Computed values

B2 CaTl, r2SCAN-relaxed structure; r2SCAN + Boltzmann transport with a constant mean free path (remark: this method missed its lab check); apparent carrier density from the size of the mean Hall coefficient at 295 K 13.1 ×10²² cm⁻³; Hall mobility at 295 K per nm of mean free path 0.407 cm²/(V s)
CoSn-type RhPb, r2SCAN-relaxed structure; HSE06 + Boltzmann transport with a constant mean free path (remark: the same calculation in r2SCAN missed its lab check; so anisotropic that a polycrystal's value can lie far from the mean); apparent carrier density from the size of the mean Hall coefficient at 295 K 0.895 ×10²² cm⁻³
YCo2B2 (#139), r2SCAN-relaxed structure; HSE06 + Boltzmann transport with a constant mean free path (remark: the same calculation in r2SCAN missed its lab check); apparent carrier density from the size of the mean Hall coefficient at 295 K 3.32 ×10²² cm⁻³; Hall mobility at 295 K per nm of mean free path 1.24 cm²/(V s)
LuPdSn (#189), r2SCAN-relaxed structure; PBEsol + Boltzmann transport with a constant mean free path (remark: the same calculation in r2SCAN missed its lab check; so anisotropic that a polycrystal's value can lie far from the mean); apparent carrier density from the size of the mean Hall coefficient at 295 K 0.772 ×10²² cm⁻³; Hall mobility at 295 K per nm of mean free path 3.72 cm²/(V s)